First-principles data

Task: estimate the SevenNet-l3i5 (machine-learned potential) result for Cu2Pt2Te3S (No. 139) (remark: doubtful: the cell and its end members may not have kept one structure).
Answer: energy of mixing from PtCuTe2 and PtCuS2 in the P4/mmm structure 42.80 meV/atom